{"compound": "Cu2B2Se3S", "space_group": "C2", "method": "r2SCAN, static, by perturbation theory", "maximum static nonlinear optical coefficient d over all directions for parallel polarisations [pm/V]": 15.78, "powder d_eff in the static limit [pm/V]": 11.22}
{"compound": "HfMnGe", "space_group": "P-62m, no. 189", "method": "Meep, on r2SCAN", "365 nm extinction ratio as a wire-grid polarizer [dB]": 29.3, "transmission of the wire grid at 365 nm [%]": 65}
{"compound": "MgCdSe2", "space_group": "Pna21", "system": "(120) surface", "method": "r2SCAN+rVV10", "γ_surf [J m-2]": 0.51}
{"compound": "magnesium thiochromite", "space_group": "C2/m, no. 12", "method": "HSE06", "theoretical energy gap [eV]": 2.28}